Compound  Symmetry  System  Theory  Result
Ba2 Ca1 O6 Re1  I4/m, No. 87  -  DFT-PBEsol  electronic density of states near the Fermi level (within about 0.4 eV) 0.437 states/eV per atom
Ca2 Cd1 I6  C2/m, No. 12  -  rVV10  lowest zone-center optical phonon frequency (negative if imaginary) 27.07 cm⁻¹
Al1 Co1 Mn2  F-43m, No. 216  Ga on the Mn site (next to 4 Co and 4 Mn), 1 in 16  r²SCAN+rVV10  substitution energy -0.4 eV
Ti3SiN2  P63/mmc  Ge substituting for Si, 1 in 8  r²SCAN+D3(BJ)-ATM  substitution energy 0.1 eV